DFT results

Calculations on the (111) surface of C (Fd-3m) (14.4 Å film, hydrogen-capped) with DFT (LDA) yield an electron affinity χ of 0.97 eV. With WC, we obtain for the (010) facet of Al3P2As (Imm2) (11.8 Å film) an electron affinity χ of 4.47 eV. Calculations on the (11-20) facet of Al2PAs (R3m) (3.9 Å film) with PBE0@PBE yield an electron affinity χ of 3.14 eV. In the lab, PbSe (Fm-3m) shows an electron affinity of 4.2 eV. Calculations on the (001) surface of rock-salt PbSe (Fm-3m) (12.4 Å film) with DFT (LDA) yield an electron affinity χ of 3.84 eV. With DFT-HSE06, we obtain for the (11-20) facet of In3GaN4 (R3m) (6.9 Å film) an electron affinity χ of 4.34 eV. Calculations on a freestanding sheet of germanium carbide with DFT-PBE yield an electron affinity χ of 2.76 eV. With DFT-r2SCAN, we obtain for the (010) facet of InGaAlAs3 (Cm) (8.2 Å film) an electron affinity χ of 3.95 eV. In the lab, SiO2 (phase not stated) shows an electron affinity of 0.9 eV. With DFT-PBEsol, we obtain for the (0001) facet of α-quartz silica (P3121) (5.5 Å film) an electron affinity χ of 4.83 eV. Calculations on a freestanding sheet of ZrSn2PtSe8 (P2/m) (2 layers) with r²SCAN+D3(BJ) yield an electron affinity χ of 5.43 eV. Calculations on a (110) film of InSb (about 9 Å thick, with As for the outermost Sb) with DFT-r2SCAN yield an electron affinity χ of 4.17 eV. With WC, we obtain for the (100) facet of Cd2HgTe3 (I-4m2) (9.4 Å film) an electron affinity χ of 4.21 eV. With PBEsol+D3, we obtain for the (010) facet of CdHg2Zn3Se6 (Cm) (19.0 Å film) an electron affinity χ of 4.90 eV. With DFT (LDA), we obtain for the (001) facet of GeSiO4 (P21) (14.0 Å film) an electron affinity χ of 5.63 eV. Calculations on the (010) facet of Sn4GeS3Te2 (R3m) (4.2 Å film) with DFT-r2SCAN yield an electron affinity χ of 3.63 eV. Calculations on a freestanding sheet of WMoS4 (Pmma) (1 layer) with DFT (LDA) yield an electron affinity χ of 4.04 eV. With DFT-PBEsol, we obtain for the (10-10) surface of WTeO6 (R-3) (5.9 Å film) an electron affinity χ of 6.59 eV. With DFT-PBE, we obtain for the (001) facet of GeSiN2O (P21) (4.8 Å film) an electron affinity χ of 3.99 eV. With r²SCAN+D4, we obtain for the (11-20) facet of CdHgSTe (P3m1) (4.5 Å film) an electron affinity χ of 3.76 eV. Calculations on the (110) facet of Cs2PdF6 (Fm-3m) (12.6 Å film) with DFT-PBE yield an electron affinity χ of 5.04 eV. Calculations on the (100) facet of orthorhombic zinc germanium nitride (Pna21) (11.0 Å film) with DFT-PBE yield an electron affinity χ of 4.46 eV. Calculations on a freestanding sheet of BiSbTe3 (R3m) (2 layers) with r²SCAN+rVV10 (remark: doubtful) yield an electron affinity χ of 4.42 eV. With r²SCAN+rVV10, we obtain for the (10-10) facet of Mg4PBr5 (P-62m) (6.8 Å film) an electron affinity χ of 2.87 eV. Calculations on the (010) facet of InGaAlP3 (Imm2) (6.0 Å film) with DFT-PBEsol yield an electron affinity χ of 4.94 eV. Calculations on the (11-20) facet of α-magnesium bismuthide (4.7 Å film) with DFT-PBEsol yield an electron affinity χ of 3.60 eV.